Simulation summary

BaPdP$_2$O$_7$ [Pnma], (1 0 0) facet / r2SCAN / surface formation energy: 0.8 J/m2
Mg3HfCu8 [P3m1] / revTPSS / enthalpy of formation: -0.1 eV per atom
Li$_{60}$Ta$_{11}$VO$_{60}$ [C2/m] / HSE06 / calculated E$_g$: 3.5 eV
CaMnO3 [Pnma] / r²SCAN+U / magnetic moment: 0.0 Bohr magnetons per atom
SrLaN2 [C2/m] / HSE06 / enthalpy of formation: -0.9 eV per atom
K$_2$Pt$_2$Sn [Immm], (0 0 1) facet / r²SCAN+rVV10 / surface formation energy: 0.4 J/m2
Nd2ThSi4 [Immm], (001) surface / RPA, on RPBE's structures / CO adsorption energy (RPA): -0.51 eV
kesterite Cu$_2$ZnGeTe$_4$, F in an interstitial position / the study of a defect (r²SCAN, against HSE06's band edges) / defect formation energy for a midgap Fermi level, minimized over the allowed atomic chemical potentials: 1.22 eV / ΔE$_f$ of the interstitial (E$_F$ at mid-gap, μ of the pure element): -2.12 eV
Ti$_2$Ta$_3$B$_6$ [Cmmm], (1 3 1) facet / r2SCAN / surface formation energy: 3.2 J/m2
AgIn3Sb2Te2 [P-4m2], interstitial Mn / the study of a defect (r²SCAN+rVV10, against HSE06's band edges) / ΔE$_f$ of the interstitial (E$_F$ at mid-gap, μ of the pure element): 0.51 eV
NbP [I41md], (103) surface / PBEsol / surface formation energy: 2.5 J/m2
TiV$_2$GeN [Cmcm], (1 3 0) facet / r2SCAN / workfunction: 4.1 eV
cadmium cyanamide [R-3m] / HSE06+D3 / calculated minimum direct band gap: 3.77 eV / calculated E$_g$^SOC: 3.67 eV / density: 4.87 g cm⁻³ / energy above the lowest-energy combination of other phases: 94 meV/atom
Dy$_3$S$_2$Cl$_5$ [Pnma] / HSE06 (remark: 4f levels left out) / calculated E$_g$: 4.3 eV
zincblende zinc oxide / r2SCAN (remark: no self-trapped carrier was found) / hole self-trapping energy: 0.00 eV
Ti$_3$VO [Pm-3m], (1 0 0) facet / r2SCAN / surface formation energy: 1.8 J/m2
Ba2TiSi2O8 [P4bm] / derived from a search for surface states (r²SCAN) (remark: may differ on a face or cut of like energy; a learned potential puts a cut that couldn't be used 0.42 J/m² lower) / semilocal E$_g$(surface)/E$_g$(bulk): 63 %
Mg8CrIr7F48 [R-3] / r2SCAN (remark: the magnetic order is undecided) / largest local moment: 1.99 μ_B / magnetization: 0.07 T / ferromagnetic stabilization energy relative to the lowest competing magnetic order: -2 meV per magnetic atom
Cd$_{16}$Zn$_{16}$Se$_{31}$S [Imm2] / HSEsol / calculated E$_g$: 1.8 eV
Ti$_5$Te$_4$ [I4/m], (1 1 0) facet / RPBE / E$_{ads}$(H) from RPBE: 0.27 eV / E$_{ads}$(Cl) from RPBE: -1.38 eV / hydrogen adsorption energy minus chlorine adsorption energy calculated with the RPBE functional: 1.65 eV
SrAu2Ge2 [I4/mmm] / a learned potential, on slabs that it relaxed and DFT didn't / area-weighted surface energy of the Wulff shape (MLIP-relaxed slabs, no DFT relaxation): 0.94 J/m2 / area fraction of the dominant facet family in the Wulff shape (MLIP-relaxed slabs, no DFT relaxation): 44 % / equilibrium morphology flatness from MLFF-optimised slabs without DFT re-optimisation: 1.2 / equilibrium morphology elongation (slabs optimised with an ML potential, not with DFT): 1 / Wulff shape sphericity (MLIP-relaxed slabs, no DFT relaxation): 0.95
CeNi2Si2 [I4/mmm], (001) surface / r2SCAN / surface formation energy: 1.8 J/m2
KScO$_2$ [R-3m] / RPA on RPBE's orbitals, for r²SCAN+rVV10's lowest face / surface energy γ (RPA): 0.70 J/m2
Al15Ge16SbO48 [P312] / r2SCAN / cell volume per atom: 12 Å³ per atom